Computed values

We ran r²SCAN on Ge substituting for In in AgIn2SbTe2 (space group Cm) (1 in 12) and found that its substitution energy E_sub is 1.45 eV.

We ran r2SCAN+rVV10 on the FePtCu2 (100) surface (space group I-4m2, no. 119) (3.7 Å film) and found that its magnetic moment per atom is 0.95 μ_B/atom.